Calculations on glassy Ga-Mg-Zn-Sn-O (cation ratio Ga:Mg:Zn:Sn = 43:22:22:13) with r2SCAN+rVV10 (remark: a learned potential made the glass) yield a gravimetric density of 5.164 g/cc, an E of 114 GPa, an average cation coordination number of 4.78, a mean bond distance of 1.973 angstrom and a formation energy per atom (E$_{form}$) of -2.06 eV atom⁻¹.
With r2SCAN+rVV10, we obtain for amorphous Al80B20 oxide (remark: a learned potential made the glass) a gravimetric density of 3.036 g/cc, an E of 152 GPa, an average cation coordination number of 4.36, a mean bond distance of 1.754 angstrom and a formation energy per atom (E$_{form}$) of -3.07 eV atom⁻¹.
Calculations on glassy Sb-Te-Se-In (27 at.% Te, 15 at.% Se and 10 at.% In, balance Sb) with r2SCAN with HSE06's shift (remark: a learned potential made the glass) yield a refractive index at a wavelength of 1550 nm of 5.159.
Calculations on amorphous Hf61Zr23Si16 oxynitride with 9% N with r2SCAN with HSE06's shift (remark: a learned potential made the glass) yield a computed E$_{Tauc}$ of 4.47 eV and a refractive index at a wavelength of 633 nm of 2.101.
With r2SCAN with HSE06's shift, we obtain for amorphous In56Mg21Ga16Sn7 oxide (remark: a learned potential made the glass) a refractive index at a wavelength of 633 nm of 2.018.
Calculations on amorphous Hf52La30Ti18 oxide with r2SCAN (remark: a learned potential made the glass) yield a static dielectric constant ε$_0$ of 22.4.
Calculations on glassy Sb-Se-Ge (38 at.% Se and 17 at.% Ge, balance Sb) with r2SCAN with HSE06's shift (remark: a learned potential made the glass; this method failed a lab check: Tauc gap, between like materials) yield a computed E$_{Tauc}$ of 0.516 eV.
With r2SCAN with HSE06's shift, we obtain for glassy Mg-Zn-Ga-Hf-O (cation ratio Mg:Zn:Ga:Hf = 29:29:23:19) (remark: a learned potential made the glass) a refractive index at a wavelength of 633 nm of 1.903.
Calculations on glassy Hf-Ta-La-O (cation ratio Hf:Ta:La = 88:7:5) with r2SCAN with HSE06's shift (remark: a learned potential made the glass) yield a computed E$_{Tauc}$ of 5.17 eV and a refractive index at a wavelength of 633 nm of 2.090.
With r2SCAN+rVV10, we obtain for amorphous Si57C25B18 at 2.584 g/cm³ (remark: a learned potential made the glass) an E of 185 GPa, a mean bond distance of 2.033 angstrom, a formation energy per atom (E$_{form}$) of 0.272 eV atom⁻¹ and a hydrostatic pressure P of -2.2 GPa.
Calculations on glassy Se-As-In (27 at.% As and 8 at.% In, balance Se) with r2SCAN (remark: a learned potential made the glass) yield a static dielectric constant ε$_0$ of 13.5.
With r2SCAN with HSE06's shift, we obtain for glassy Al-Zn-Si-La-O (cation ratio Al:Zn:Si:La = 52:20:18:10) (remark: a learned potential made the glass) a refractive index at a wavelength of 633 nm of 1.724.
Calculations on glassy In-Sn-Si-O (cation ratio In:Sn:Si = 37:33:30) with r2SCAN with HSE06's shift (remark: a learned potential made the glass) yield a refractive index at a wavelength of 633 nm of 1.905.
Calculations on glassy Te-Ge-Se (40 at.% Ge and 18 at.% Se, balance Te) with r2SCAN+rVV10 (remark: a learned potential made the glass) yield a gravimetric density of 5.152 g/cc, an E of 23.0 GPa, an average coordination number of 2.82, a mean bond distance of 2.602 angstrom and a formation energy per atom (E$_{form}$) of -0.00867 eV atom⁻¹.
Calculations on glassy Ge-S-Se (37.2 at.% S and 22.8 at.% Se, balance Ge) with r2SCAN+D3 (remark: a learned potential made the glass) yield a computed E$_{gap}$ (excl. tail states) of 1.87 eV.
With r2SCAN with HSE06's shift, we obtain for glassy Hf-Y-O (cation ratio Hf:Y = 78:22) (remark: a learned potential made the glass) a computed E$_{Tauc}$ of 5.46 eV and a refractive index at a wavelength of 633 nm of 2.057.